Simulation summary

Compound; Space group; Case; Theory; Calculated electronic band gap [eV]
CrV2MoN4; P-3m1; +1% biaxial strain in the (0001) plane; GGA-PBEsol; 0.0
ZrIr2Au; P4/mmm; uniaxial strain ε = -1% along [001]; vdW-DF; 0.0